Hf2ZnN (R-3m) (-1.2% biaxial strain in the (0001) plane) was studied in DFT-HSE06 (remark: without LO-TO splitting), where its maximum zone-center phonon frequency (no LO-TO splitting) equals 556 1/cm. Within DFT-PBEsol, CsBrF2 (R-3m) (+1.5% biaxial strain in the (0001) plane, other dimensions held) (remark: without LO-TO splitting) is found to have a maximum zone-center phonon frequency (no LO-TO splitting) of 448 1/cm. Within PET-MAD-S 1.6 (machine-learned potential), Zr₂BiSb (R3m) (ε_[0001] = -2.25%, uniaxial) (remark: without LO-TO splitting) is found to have a maximum zone-center phonon frequency (no LO-TO splitting) of 210 1/cm. Within PET-OMAD-S (machine-learned potential), GaAlSb2 (R3m) (remark: without LO-TO splitting) is found to have a maximum zone-center phonon frequency (no LO-TO splitting) of 323 1/cm. Within DFT-r2SCAN, ScGe2SbSe5 (Cm) (remark: without LO-TO splitting) is found to have a maximum zone-center phonon frequency (no LO-TO splitting) of 239 1/cm. Pb₂AlNbO₆ (Fm3̄m) was studied in DFT-r2SCAN (remark: without LO-TO splitting), where its maximum zone-center phonon frequency (no LO-TO splitting) equals 815 1/cm. InSbTe₂ (P4/mmm) was studied in MACE-MPA-0 (machine-learned potential) (remark: without LO-TO splitting), where its maximum zone-center phonon frequency (no LO-TO splitting) equals 94 1/cm. Within DFT-PBEsol, SrCaNiGa (R3m) (remark: without LO-TO splitting) is found to have a maximum zone-center phonon frequency (no LO-TO splitting) of 221 1/cm. Zn₇S₂Se₂Te₃ (C2/m) was studied in MACE-MPA-0 (machine-learned potential) (remark: without LO-TO splitting), where its maximum zone-center phonon frequency (no LO-TO splitting) equals 266 1/cm. Within PET-OMat-S (machine-learned potential), Hf2TiCoV4Ge4 (Amm2) (at 15 GPa) (remark: without LO-TO splitting) is found to have a maximum zone-center phonon frequency (no LO-TO splitting) of 367 1/cm. Within DFT-PBEsol, SrHOBr (P63mc) (on the lattice of SrHOCl) (remark: without LO-TO splitting) is found to have a maximum zone-center phonon frequency (no LO-TO splitting) of 3615 1/cm. WO3 (Pbcn) was studied in DFT-r2SCAN (remark: without LO-TO splitting), where its maximum zone-center phonon frequency (no LO-TO splitting) equals 1077 1/cm. Within PET-OMat-S (machine-learned potential), Cd7S2Se2Te3 (R3m) (remark: without LO-TO splitting) is found to have a maximum zone-center phonon frequency (no LO-TO splitting) of 257 1/cm. Within DFT-r2SCAN, BaMg₂P₂ (Fddd) (remark: without LO-TO splitting) is found to have a maximum zone-center phonon frequency (no LO-TO splitting) of 378 1/cm. Na₂PdF₆ (P3̄m1) was studied in DFT-PBEsol (remark: without LO-TO splitting), where its maximum zone-center phonon frequency (no LO-TO splitting) equals 596 1/cm. LiNbCu₄ (F4̄3m) was studied in DFT-r2SCAN (remark: without LO-TO splitting), where its maximum zone-center phonon frequency (no LO-TO splitting) equals 366 1/cm. AuBiTe₂ (R3̄m) (constrained to the InBiTe₂ lattice) was studied in GAM (remark: without LO-TO splitting), where its maximum zone-center phonon frequency (no LO-TO splitting) equals 76 1/cm. MgCdZn3Se5 (R3m) was studied in DFT-r2SCAN (remark: without LO-TO splitting), where its maximum zone-center phonon frequency (no LO-TO splitting) equals 320 1/cm. Within DFT (LDA), BAlPSb (R3m) (remark: without LO-TO splitting) is found to have a maximum zone-center phonon frequency (no LO-TO splitting) of 687 1/cm. Within DFT-PBEsol, RbMgAgTe2 (I-4m2) (remark: without LO-TO splitting) is found to have a maximum zone-center phonon frequency (no LO-TO splitting) of 255 1/cm. NiAuIn4 (P4/mmm) was studied in DFT (LDA) (remark: without LO-TO splitting), where its maximum zone-center phonon frequency (no LO-TO splitting) equals 199 1/cm. V4Cr (R-3m) (at 12 GPa) was studied in PET-OMAD-S (machine-learned potential) (remark: without LO-TO splitting), where its maximum zone-center phonon frequency (no LO-TO splitting) equals 293 1/cm. Mg₂Pd₂Ga (Immm) was studied in HISS (remark: without LO-TO splitting), where its maximum zone-center phonon frequency (no LO-TO splitting) equals 286 1/cm. SbN9 (R-3) (at 4 GPa) was studied in PET-OMat-S+D3(BJ) (machine-learned potential) (remark: without LO-TO splitting), where its maximum zone-center phonon frequency (no LO-TO splitting) equals 2275 1/cm.